{"formula": "Mo3Ru5", "sg": "P-6m2", "xc": "HSE06", "calculated bandgap [eV]": 0.0}
{"formula": "AuY2Mg", "sg": "#123", "xc": "mBEEF", "calculated bandgap [eV]": 0.0}
{"formula": "NbS2", "sg": "#160", "case": "isolated sheet, number of layers: 4", "lab value": "bulk NbS2 (phase not stated): band gap = 0 eV (a metal, no gap)", "xc": "HSE06+D3(BJ)", "calculated bandgap [eV]": 0.0}
{"formula": "(100) Al4Ga2Ba surface", "sg": "#65", "case": "9.0 Å thick", "xc": "vdW-DF2", "calculated bandgap [eV]": 0.0}
{"formula": "(100) Zn2MgS2Te surface", "sg": "#44", "case": "8.0 Å thick", "xc": "HSE06", "calculated bandgap [eV]": 2.6}
{"formula": "CoCu2GeO5", "sg": "#12", "xc": "optB88-vdW", "calculated bandgap [eV]": 0.0}
{"formula": "(100) NiCs2Cl5 surface", "sg": "#107", "case": "10.8 Å thick", "xc": "HISS", "calculated bandgap [eV]": 2.0}
{"formula": "Al2Ag3Ni2Cu", "sg": "#25", "xc": "N12", "calculated bandgap [eV]": 0.0}